According to r2SCAN, TiNb5Mn6 (Immm) has a formation energy of -0.02 eV per atom. According to r²SCAN+U, Al2V2O7 (C2/c) has a formation energy of -2.81 eV per atom. According to r2SCAN, ErCu2In (Fm-3m, #225) has a formation energy of -0.39 eV per atom. According to r2SCAN, Nb2AuB2 (Cmmm, #65) has a formation energy of -0.59 eV per atom. According to r2SCAN, Ra3HgNb2O9 (P-3m1, #164) has a formation energy of -2.74 eV per atom. According to r2SCAN, Sr2SmPaO6 (P21/c, #14) has a formation energy of -3.60 eV per atom. According to r2SCAN, Mg4(CN2)N2 (Pnma, #62) has a formation energy of -0.77 eV per atom. At the r2SCAN level, Zn3In3Ga8 (Immm) shows a formation energy of 0.07 eV per atom. At the r2SCAN level, CaPd3P2 (C2/m, #12) shows a formation energy of -0.83 eV per atom. At the r²SCAN+rVV10 level, C12H8Br2HgN4 (P-1, #2) shows a formation energy of 0.04 eV per atom. According to r2SCAN, LaInO3 (P21/m, #11) has a formation energy of -2.72 eV per atom. According to r2SCAN, Ti3NbCo2 (P4/mmm, #123) has a formation energy of -0.24 eV per atom. According to r2SCAN, TaNi2Ru (P4/mmm, #123) has a formation energy of -0.32 eV per atom. At the r²SCAN+rVV10 level, In3Sn2Bi2 (Immm) shows a formation energy of 0.09 eV per atom. At the r2SCAN level, Y3Cu4B4C3 (I4/mmm) shows a formation energy of -0.40 eV per atom. According to r2SCAN, La5Co19 (R-3m, #166) has a formation energy of 0.06 eV per atom.